{"compound": "zinc-blende InAs", "space_group": "F-43m", "experiment": "a = 6.06 Å (cubic), density = 5.67 g/cm³ (zincblende, 300 K)", "method": "DFT (PBEsol)", "a-axis length [Å]": 6.093, "ρ [g cm⁻³]": 5.572, "mean nearest-neighbour distance [Å]": 2.638, "mean separation ⟨d⟩ between arsenic and its 4 closest neighbors [Å]": 2.638}
{"compound": "Ti2WAl5", "space_group": "P4/mmm", "method": "PET-OMAD-S (machine-learned potential)", "frequency of the lowest Γ-point optical mode (negative values denote imaginary frequencies) [1/cm]": 124.4}